[HSE06 on r2SCAN geometries] a-InGaZnO₄ (low density, 5.53 g/cc), in the absence of defects (remark: such values missed their lab check; a learned potential made the glass): mean size of the quadrupole coupling C_Q of ⁶⁷Zn (highest of 8 quenched samples) = 27.7 MHz, scatter (1σ) of the mean size of the quadrupole coupling C_Q of ⁶⁷Zn (over 8 quenched samples) = 1.9 MHz, mean size of the quadrupole coupling C_Q of ⁷¹Ga (mean over 8 quenched samples) = 16.9 MHz, mean size of the quadrupole coupling C_Q of ⁷¹Ga (lowest of 8 quenched samples) = 15.1 MHz, mean size of the quadrupole coupling C_Q of ⁷¹Ga (highest of 8 quenched samples) = 18.2 MHz, scatter (1σ) of the mean size of the quadrupole coupling C_Q of ⁷¹Ga (over 8 quenched samples) = 1.0 MHz
[HSE06 on r2SCAN geometries] amorphous oxide with a metal composition of In:Ga:Zn = 2:1:1, in the absence of defects (remark: such values missed their lab check; a learned potential made the glass): mean size of the quadrupole coupling C_Q of ⁶⁷Zn (highest of 7 quenched samples) = 26.8 MHz, scatter (1σ) of the mean size of the quadrupole coupling C_Q of ⁶⁷Zn (over 7 quenched samples) = 2.4 MHz, mean size of the quadrupole coupling C_Q of ⁷¹Ga (mean over 7 quenched samples) = 16.5 MHz, mean size of the quadrupole coupling C_Q of ⁷¹Ga (lowest of 7 quenched samples) = 14.4 MHz, mean size of the quadrupole coupling C_Q of ⁷¹Ga (highest of 7 quenched samples) = 17.8 MHz, scatter (1σ) of the mean size of the quadrupole coupling C_Q of ⁷¹Ga (over 7 quenched samples) = 1.2 MHz
[LAK on r2SCAN geometries] amorphous ternary oxide containing indium and zinc in a mole ratio of 2 to 1, 24 Zn atoms, sample 2, generated by quenching, no defect introduced (remark: such values missed their lab check; a learned potential made the glass): average magnitude of the ⁶⁷Zn quadrupole coupling constant C_Q over all Zn atoms = 20.0 MHz, mean absolute ⁶⁷Zn quadrupolar coupling constant C_Q over the 21 sites coordinated by 4 O atoms = 21.4 MHz, mean absolute ⁶⁷Zn quadrupolar coupling constant C_Q over the 3 sites coordinated by 5 O atoms = 10.3 MHz
[LAK on r2SCAN geometries] amorphous oxide with a metal composition of In:Ga:Zn = 2:1:2, 28 Zn atoms, sample 3, generated by quenching, no defect introduced (remark: such values missed their lab check; a learned potential made the glass): average magnitude of the ⁶⁷Zn quadrupole coupling constant C_Q over all Zn atoms = 19.8 MHz, mean absolute ⁶⁷Zn quadrupolar coupling constant C_Q over the 19 sites coordinated by 4 O atoms = 20.6 MHz, mean absolute ⁶⁷Zn quadrupolar coupling constant C_Q over the 8 sites coordinated by 5 O atoms = 18.7 MHz